With PET-OMat-S (machine-learned potential), we obtain for a neutral Fe antisite on the Ni site (site 5 of 5) in Mn2FePdNi8 [Amm2] (24-atom cell, chemical potentials of the pure elements) a defect formation energy of 0.33 eV.
With r2SCAN+rVV10, we obtain for a neutral Sn-on-Te antisite (next to 1 Ca, 3 Pb and 2 Sn) in CaPb2SnTe4 [P2/m] (32-atom cell, from the pure elements) (remark: doubtful: it includes the strain energy of another functional's geometry) a defect formation energy of 2.41 eV.
Calculations on a neutral vacancy on the Ge sublattice in PdNi3GeSi3 [Pm] (32-atom cell, chemical potentials of the pure elements) with MACE-MPA-0 (machine-learned potential) yield a defect formation energy of 1.20 eV.
With PET-OMAD-S (machine-learned potential), we obtain for a neutral Sb interstitial in In7AsSb6 [I-4m2] (28-atom cell, from the pure elements) a defect formation energy of 1.76 eV.
Calculations on a neutral vacancy on the Mg sublattice (site 4 of 4) in Mg7In4Sn [P-3m1] (48-atom cell, chemical potentials of the pure elements) with HSE06 (remark: doubtful: it includes the strain energy of another functional's geometry) yield a defect formation energy of 0.96 eV.
With PBEsol, we obtain for neutral interstitial Kr in EuMg2Sb2 [P-3m1] (30-atom cell, chemical potentials of the pure elements) a defect formation energy of 2.88 eV.
With SG4, we obtain for neutral interstitial C in Nb5MoSn2 [P-4m2] (32-atom cell, chemical potentials of the pure elements) (remark: doubtful: it includes the strain energy of another functional's geometry) a defect formation energy of 0.94 eV.
Calculations on a neutral vacancy on the In sublattice in Heusler ZrAu2In [Fm-3m] (32-atom cell, chemical potentials of the pure elements) with r2SCAN+SOC (remark: doubtful: it includes the strain energy of another functional's geometry) yield a defect formation energy of 0.76 eV.
With optB88-vdW, we obtain for a neutral Cu antisite on the Al site (site 1 of 5) in TiCuAl5 [R3m] (28-atom cell, chemical potentials of the pure elements) (remark: doubtful: it includes the strain energy of another functional's geometry) a defect formation energy of -0.13 eV.
Calculations on a neutral Hf antisite on the Bi site in CuBiHfS4 [Imma] (28-atom cell, chemical potentials of the pure elements) with r2SCAN yield a defect formation energy of -3.65 eV.
With r2SCAN, we obtain for a neutral vacancy on the Mg sublattice in MgLa2Pd2 [P4/mbm] (30-atom cell, chemical potentials of the pure elements) a defect formation energy of 1.32 eV.
With r2SCAN+D3(BJ)-ATM, we obtain for neutral interstitial H in ordered Hf0.75Zr0.25Se1.5Te0.5 [P2/m] (24-atom cell, chemical potentials of the pure elements) a defect formation energy of 0.95 eV.
With r2SCAN+rVV10, we obtain for a neutral H interstitial in C [P6/mmm] (72-atom cell, from the pure elements) a defect formation energy of 2.72 eV.
Calculations on a neutral vacancy on the Au sublattice (site 3 of 3) in Ba2Au4Ga3Sn [P-4m2] (30-atom cell, chemical potentials of the pure elements) with SOGGA11 (remark: doubtful: it includes the strain energy of another functional's geometry) yield a defect formation energy of 1.53 eV.
With SevenNet-l3i5 (machine-learned potential), we obtain for a neutral O vacancy in YbBi2O4Br [P4/mmm] (32-atom cell, from the pure elements) (remark: doubtful: the result may have an error that comes from the set-up or the analysis) a defect formation energy of -0.91 eV.
With AM05, we obtain for a neutral H self-interstitial in K3TeH [Pm-3m] (40-atom cell, chemical potentials of the pure elements) (remark: doubtful: it includes the strain energy of another functional's geometry) a defect formation energy of 1.64 eV.
Calculations on a neutral vacancy on the Pb sublattice in HPbSeBr [C2/m] (24-atom cell, chemical potentials of the pure elements) with HSE06 (remark: doubtful: it includes the strain energy of another functional's geometry) yield a defect formation energy of 2.23 eV.
With r2SCAN, we obtain for a neutral Ge antisite on the Ta site in Ta4VGe3 [C2/c] (32-atom cell, chemical potentials of the pure elements) a defect formation energy of 2.10 eV.
Calculations on neutral interstitial Cu in KBaVF6 [P3m1] (27-atom cell, chemical potentials of the pure elements) with GAM (remark: doubtful: it includes the strain energy of another functional's geometry) yield a defect formation energy of 3.05 eV.
Calculations on a neutral vacancy on the In sublattice in ordered In0.8Ga0.2P [I-4] (30-atom cell, chemical potentials of the pure elements) with PBEsol (remark: doubtful) yield a defect formation energy of 4.28 eV.
With LDA, we obtain for a neutral Sr self-interstitial in SrAl2As2 [P6_3/mmc] (40-atom cell, chemical potentials of the pure elements) (remark: doubtful: it includes the strain energy of another functional's geometry) a defect formation energy of 0.02 eV.
With r2SCAN, we obtain for a neutral vacancy on the O sublattice (next to 2 Cd, 1 Mg and 1 Zn) in ordered Mg0.5Cd0.25Zn0.25O [Cm] (32-atom cell, chemical potentials of the pure elements) a defect formation energy of 3.21 eV.
Calculations on a neutral vacancy on the Ni sublattice (site 2 of 2) in PtNi6Ge [P-6m2] (24-atom cell, chemical potentials of the pure elements) with r2SCAN yield a defect formation energy of 0.95 eV.
With r2SCAN+rVV10, we obtain for a neutral Rh self-interstitial in YRhBC [P4/nmm] (32-atom cell, chemical potentials of the pure elements) (remark: doubtful: it includes the strain energy of another functional's geometry) a defect formation energy of 3.07 eV.
Calculations on a neutral vacancy on the Y sublattice (site 1 of 2) in CaY2ZrP4 [P2/m] (32-atom cell, chemical potentials of the pure elements) with r2SCAN+D3(BJ) yield a defect formation energy of 7.13 eV.
With r2SCAN+SOC, we obtain for a neutral vacancy on the Sc sublattice (next to 2 C and 1 N) in Sc4CNSe2 [P2/m] (32-atom cell, chemical potentials of the pure elements) (remark: doubtful: it includes the strain energy of another functional's geometry) a defect formation energy of 4.10 eV.
With TPSS, we obtain for a neutral vacancy on the S sublattice in PdSnS [P2_13] (24-atom cell, chemical potentials of the pure elements) a defect formation energy of 2.01 eV.
Calculations on a neutral As antisite on the In site (site 3 of 4) in In4Al2N5As [Cm] (36-atom cell, chemical potentials of the pure elements) with r2SCAN yield a defect formation energy of 2.21 eV.
With HSE06, we obtain for a neutral vacancy on the N sublattice (next to 5 Mo and 1 Ti) in Ti5Mo3N4 [Pmm2] (24-atom cell, chemical potentials of the pure elements) (remark: doubtful: it includes the strain energy of another functional's geometry) a defect formation energy of 1.69 eV.
With PBEsol, we obtain for a neutral Pd self-interstitial in MgPd7Te2 [I4/mmm] (30-atom cell, chemical potentials of the pure elements) a defect formation energy of 0.08 eV.
With MS-PBEl, we obtain for neutral interstitial Cu in Cd2Zn5S6Te [R3m] (42-atom cell, chemical potentials of the pure elements) (remark: doubtful: it includes the strain energy of another functional's geometry) a defect formation energy of 2.48 eV.
With HSE06, we obtain for a neutral vacancy on the Si sublattice (site 3 of 5) in ordered RuGe0.125Si0.875 [P4/mmm] (32-atom cell, chemical potentials of the pure elements) (remark: doubtful: it includes the strain energy of another functional's geometry) a defect formation energy of 1.30 eV.